We ran DFT (LDA) on the (100) surface of HfNbPd [P4/nmm] (8.5 Å film) and found that its vacuum work function is 3.97 eV. When a sheet of CoSb2O3Br2 is calculated with vdW-DF2 (remark: not the ground state), the ionization potential is 5.86 eV. When Y4Pt6ZnPdCd4 [Cm] is calculated with hybrid DFT (HSE06) (remark: doubtful: it includes the strain energy of another functional's geometry), the formation energy is -0.94 eV atom⁻¹. We ran PET-MAD-S 1.6 (machine-learned potential) on Sc₆InGaN₈ [No. 5] and found that its V/N is 11.3 Å3/atom. We ran hybrid DFT (HSE06) on a neutral native lutetium interstitial (Luᵢ) in LuF₃ [No. 221] (32-atom cell) and found that its maximum host-atom displacement Δr_max is 1.490 Å. When a Ti₂MoNi(110) slab [No. 123] (4.4 Å film) is calculated with hybrid DFT (HSE06), the vacuum work function is 4.21 eV. We ran rVV10+U on scheelite-type SrMoO₄ and found that its conduction-band effective mass is 2.67 m0. We ran DFT (r2SCAN) on the (110) surface of HfNb2Mo8 [C2/m] (9.3 Å film) and found that its DOS within ~0.2 eV of EF is 0.903 states/eV per atom. When Ti₄Ru₅Si [No. 123] is calculated with PET-OMAD-S (machine-learned potential), the formation energy is -0.77 eV atom⁻¹. When Mg₂HfO₄ [No. 141] is calculated with DFT (r2SCAN), the calculated largest gap near EF is 5.221 eV and the calculated electronic gap between occupied and empty levels is 5.221 eV. We ran optB86b-vdW+SOC on an Y₃Fe₂B₂N₃(100) slab [No. 139] (3.4 Å film) and found that its DOS within ~0.2 eV of EF is 0.551 states/eV per atom, its highest spin moment of any atom is 2.029 μB and its highest atom-resolved orbital moment mL in absolute value is 0.049 μB. When Ti substituting for Zr (site 2 of 2) in CaZr3N4 [P63/mmc] (1 in 18) is calculated with DFT-PBEsol, the ΔE_sub is 0.58 eV. We ran DFT-PBEsol on the (100) surface of UCuPO [P4/nmm] (7.4 Å film) and found that its DOS within ~0.2 eV of EF is 1.217 states/eV per atom, its spin polarization near the Fermi level is 90.32 % and its highest spin moment of any atom is 1.545 μB. We ran DFT-PBEsol on a VMo₄Si₃(101) slab [No. 140] (6.4 Å film) and found that its vacuum work function is 4.40 eV. When nickel-site gold (AuNi) (site 1 of 3) in CoNi₃CuAl₅ [No. 99] (1 in 12) is calculated with DFT (r2SCAN) (remark: doubtful: it includes the strain energy of another functional's geometry), the ΔE_sub is 1.04 eV. We ran DFT (r2SCAN) on the (100) surface of Ba3Al2Ge2 [Immm] (4.3 Å film) and found that its mean NN distance is 2.842 Å, its slab thickness between the outermost nuclei is 3.183 Å and its separation of the closest pair of atoms is 2.385 Å.